{"formula": "AlB2N3", "sg": "Imm2", "case": "at 5 GPa", "xc": "DD-r²SCANH", "computed band gap [eV]": 5.21}
{"formula": "trigonal BaCa2Br6", "sg": "#162", "case": "[0001] axis strained uniaxially by +2.4%", "xc": "r2SCAN", "computed band gap [eV]": 5.48}
{"formula": "monoclinic ordered In0.75Al0.25P0.75As0.25", "sg": "#8", "xc": "PBE0", "computed band gap [eV]": 2.34}
{"formula": "HgZnTe2", "sg": "P-4m2", "xc": "HSE06", "computed band gap [eV]": 0.82}
{"formula": "rhombohedral ordered Cd0.4Hg0.2Zn0.4Te", "sg": "#160", "xc": "r2SCAN", "computed band gap [eV]": 0.70}
{"formula": "trigonal Ta2Nb2CN", "sg": "#156", "case": "biaxial ε_∥ = -2%, (11-20) plane", "xc": "HSE12s+SOC", "computed band gap [eV]": 0.00}
{"formula": "CsCuS", "sg": "Cmcm", "case": "+1.2% uniaxial strain along [010]", "xc": "LDA", "computed band gap [eV]": 1.59}
{"formula": "orthorhombic ordered KNa0.5Li0.5ZnS2", "sg": "#21", "xc": "HSE06", "computed band gap [eV]": 3.23}